First-principles data

At the r2SCAN+rVV10 level, N10 O1 P6 Zn1 [No. 12] shows an energy of formation of -0.69 eV per atom. At the r2SCAN meta-GGA level, Al2 Bi1 Mn3 [No. 129] shows an energy of formation of -0.12 eV per atom. At the r2SCAN+rVV10 level, VTe (vanadium monotelluride) [No. 129] shows an energy of formation of -0.33 eV per atom. At the vdW-DF-cx level, As1 Te4 Ti1 [No. 8] shows an energy of formation of -0.36 eV per atom. At the HSE06 hybrid DFT level, Cr8 O18 V3 [No. 1] shows an energy of formation of -2.39 eV per atom. According to r2SCAN meta-GGA, Ba16Pt8O23Se [Amm2] has an energy of formation of -2.12 eV per atom. According to r2SCAN meta-GGA, SiB6 [R-3m] has an energy of formation of 0.08 eV per atom. As measured, SiB6 (phase not stated) has a formation enthalpy of -122 kJ/mol. According to r2SCAN+rVV10, TlCuSc2S4 [P2/m] has an energy of formation of -1.55 eV per atom. At the r2SCANh level, Be7 Ge7 N16 Na1 P1 [No. 1] shows an energy of formation of -0.69 eV per atom. According to r2SCAN meta-GGA, Na7Mg8Au7HfSn3Sb2O28 [P1] has an energy of formation of -1.93 eV per atom. According to r2SCAN meta-GGA, Ta6Ni11CuHg2 [P4mm] has an energy of formation of -0.21 eV per atom. At the r2SCAN meta-GGA level, K1 Pt4 Si4 [No. 97] shows an energy of formation of -0.55 eV per atom.